compound & symmetry & case & theory & remark & result \\
\hline
B2 In1 Ti2 & P$\bar{6}$m2 & interstitial H & r²SCAN & - & binding energy of one added H atom 0.25 eV; volume that one added H atom takes up 1.2 Å³; change of the cell's net moment with one H atom added 0.00 μB \\
Ca1 Ga2 N2 & R$\bar{3}$m & interstitial H & r²SCAN & may include the filling of a band & binding energy of one added H atom -1.83 eV \\
Hf2B2O7 & Pnma & interstitial H & r²SCAN & - & binding energy of one added H atom -2.96 eV; volume that one added H atom takes up 5.0 Å³; change of the cell's net moment with one H atom added 1 μB \\
Pd20 Sn13 & C2 & interstitial H & r²SCAN & - & binding energy of one added H atom -0.28 eV; volume that one added H atom takes up 4.0 Å³; change of the cell's net moment with one H atom added 0.00 μB \\
Fe1 Mg3 O4 & Pm$\bar{3}$m & interstitial H & r²SCAN+U & - & binding energy of one added H atom -3.04 eV; volume that one added H atom takes up 6.0 Å³; change of the cell's net moment with one H atom added 1 μB \\
As4 Ge1 Hg2 Sn1 & I$\bar{4}$ & interstitial H & r²SCAN+rVV10 & - & binding energy of one added H atom -0.80 eV; volume that one added H atom takes up 16.4 Å³; change of the cell's net moment with one H atom added 0.00 μB \\
La1 Mn2 N1 Si1 & Cmcm & interstitial H & r²SCAN & - & binding energy of one added H atom -0.47 eV; volume that one added H atom takes up 1.0 Å³; change of the cell's net moment with one H atom added 1 μB \\
Co3 Nb4 Ni1 Sn4 & P$\bar{4}$3m & interstitial H & r²SCAN & in a cell of 12 atoms & binding energy of one added H atom -0.52 eV; volume that one added H atom takes up 2.8 Å³ \\
Mo1 Si1 Tc2 & Fm$\bar{3}$m & interstitial H & r²SCAN & - & binding energy of one added H atom -0.98 eV; volume that one added H atom takes up 3.1 Å³ \\
Pt5 Sn1 Y10 & P4/nbm & interstitial H & r²SCAN & - & binding energy of one added H atom 1.17 eV; volume that one added H atom takes up 1.1 Å³; change of the cell's net moment with one H atom added -0.96 μB \\
ScHf3TiMoN6 & C2 & interstitial H & r²SCAN & - & binding energy of one added H atom -1.63 eV; volume that one added H atom takes up 3.7 Å³; change of the cell's net moment with one H atom added 0.23 μB \\
Ni6 Pt5 Ru1 & P4/mmm & interstitial H & r²SCAN & - & binding energy of one added H atom -0.18 eV; volume that one added H atom takes up 3.4 Å³; change of the cell's net moment with one H atom added -0.05 μB; net moment lost on adding one H atom 0.05 μB \\
Ge1 Mo1 Si1 & I4mm & interstitial H & r²SCAN & - & binding energy of one added H atom -1.07 eV; volume that one added H atom takes up 2.9 Å³ \\
Li2 Mn1 O12 P4 & Pnma & interstitial H & r²SCAN+U & - & binding energy of one added H atom -2.49 eV; volume that one added H atom takes up 0.2 Å³; change of the cell's net moment with one H atom added 1 μB \\
Fe1 Mg7 O16 Si4 & P$\bar{1}$ & interstitial H & r²SCAN+U & - & binding energy of one added H atom -2.40 eV; volume that one added H atom takes up 3.4 Å³; change of the cell's net moment with one H atom added 1 μB \\
MgTe & F-43m & interstitial H & r²SCAN+rVV10 & - & binding energy of one added H atom -1.89 eV; volume that one added H atom takes up 1.2 Å³; change of the cell's net moment with one H atom added 1 μB \\
K11 N39 Zr26 & P$\bar{1}$ & interstitial H & r²SCAN & - & binding energy of one added H atom 1.76 eV; volume that one added H atom takes up -1.4 Å³; change of the cell's net moment with one H atom added -1.5 μB \\
Ge8 Mo7 Si8 Tc1 & I4mm & interstitial H & r²SCAN & - & binding energy of one added H atom -1.21 eV; volume that one added H atom takes up 3.7 Å³; change of the cell's net moment with one H atom added 0.00 μB \\
NaPb8Sn18Te27 & Fm-3m & interstitial H & r²SCAN & - & binding energy of one added H atom -0.64 eV; volume that one added H atom takes up 52.4 Å³; change of the cell's net moment with one H atom added 0.00 μB \\
Er2 Ni2 Zr1 & R$\bar{3}$ & interstitial H & r²SCAN & 4f moments left out & binding energy of one added H atom 1.09 eV; volume that one added H atom takes up -1.4 Å³; change of the cell's net moment with one H atom added 0.00 μB \\
ZrVCu4 & F-43m & interstitial H & r²SCAN & - & binding energy of one added H atom 0.08 eV; volume that one added H atom takes up 2.7 Å³; change of the cell's net moment with one H atom added -0.57 μB; net moment lost on adding one H atom 0.57 μB \\
orthorhombic BeSiN2 & Pna21 & interstitial H & BEEF-vdW & in a cell of 32 atoms & binding energy of one added H atom -3.60 eV; volume that one added H atom takes up 2.6 Å³ \\
In1 Pt2 Sm5 & I4/mcm & interstitial H & r²SCAN & 4f moments left out & binding energy of one added H atom 1.11 eV; volume that one added H atom takes up 0.6 Å³; change of the cell's net moment with one H atom added -1.27 μB \\
Fe7Sn & Im-3m & interstitial H & r²SCAN & in a cell of 8 atoms & binding energy of one added H atom -0.04 eV; volume that one added H atom takes up 3.7 Å³ \\
CaNi4B & P6/mmm & interstitial H & GGA-PBEsol & - & binding energy of one added H atom 0.52 eV; volume that one added H atom takes up 2.1 Å³; change of the cell's net moment with one H atom added -0.54 μB \\
O12 Sc1 Y7 & C2/c & interstitial H & r²SCAN & - & binding energy of one added H atom -1.95 eV; volume that one added H atom takes up 4.5 Å³; change of the cell's net moment with one H atom added 1 μB \\
Ag1 Pt3 Sn4 & P$\bar{3}$m1 & interstitial H & r²SCAN & - & binding energy of one added H atom -0.46 eV; volume that one added H atom takes up 4.2 Å³; change of the cell's net moment with one H atom added 0.00 μB \\
chalcopyrite silver aluminium telluride & - & interstitial H & r²SCAN+rVV10 & in a cell of 8 atoms & binding energy of one added H atom -1.34 eV; volume that one added H atom takes up -4.7 Å³ \\
Ca3Au4Ga7 & Immm & interstitial H & r²SCAN & - & binding energy of one added H atom -0.31 eV; volume that one added H atom takes up 6.2 Å³; change of the cell's net moment with one H atom added 0.00 μB \\
Ca1 Sb1 Te1 Y1 & P4/mmm & interstitial H & r²SCAN+rVV10 & - & binding energy of one added H atom -0.99 eV; volume that one added H atom takes up 0.0 Å³ \\
MnFeAl3Si & Amm2 & interstitial H & r²SCAN & may include the filling of a band & binding energy of one added H atom -0.87 eV \\
molybdenum diarsenide (MoAs$_2$) & C2/m & interstitial H & r²SCAN & - & binding energy of one added H atom -1.08 eV; volume that one added H atom takes up 3.7 Å³; change of the cell's net moment with one H atom added 0.00 μB \\